{"formula": "Ag5ZnLa4", "sg": "Amm2", "xc": "r²SCAN", "bulk modulus K [GPa]": 51}
{"formula": "Ga2Li2SiS6", "sg": "Cc", "xc": "r²SCAN", "bulk modulus K [GPa]": 35}
{"formula": "Co2LuAs2", "sg": "I4/mmm", "xc": "PBEsol", "bulk modulus K [GPa]": 143}
{"formula": "Pb5S3SeTe", "sg": "R3m", "xc": "SevenNet-l3i5 (machine-learned potential)", "bulk modulus K [GPa]": 47}
{"formula": "Pb5Se4Te", "sg": "P63/mmc", "xc": "PET-OMat-S (machine-learned potential)", "bulk modulus K [GPa]": 36}
{"formula": "MoV5Si2", "sg": "P-4m2", "xc": "PET-OMat-S (machine-learned potential)", "bulk modulus K [GPa]": 183}
{"formula": "BaAg2SiS3Se", "sg": "P21", "xc": "MACE-MPA-0 (machine-learned potential)", "bulk modulus K [GPa]": 31}
{"formula": "AlGa2In3P6", "sg": "Pm", "xc": "PBEsol", "bulk modulus K [GPa]": 75}
{"formula": "LaRhIn4Si2", "sg": "P4/mmm", "xc": "HSE06", "bulk modulus K [GPa]": 84}
{"formula": "Au5Li", "sg": "P2/m", "xc": "MACE-MPA-0 (machine-learned potential)", "bulk modulus K [GPa]": 110}
{"formula": "Ga2B3As3Sb2", "sg": "Imm2", "xc": "PET-OMat-S (machine-learned potential)", "bulk modulus K [GPa]": 80}
{"formula": "PtHf3S4Te4", "sg": "R3m", "xc": "MACE-MPA-0 (machine-learned potential)", "bulk modulus K [GPa]": 32}
{"formula": "Y2Al3InN6", "sg": "P1", "xc": "PET-OMAD-S (machine-learned potential)", "bulk modulus K [GPa]": 150}
{"formula": "NaCs2AsF6", "sg": "Fm-3m", "xc": "PBEsol", "bulk modulus K [GPa]": 38}
{"formula": "AgRb2Cl", "sg": "Cmcm", "xc": "SevenNet-0 (machine-learned potential)", "bulk modulus K [GPa]": 10}
{"formula": "Ba2CN2H2", "sg": "P-3m1", "xc": "HSE06", "bulk modulus K [GPa]": 40}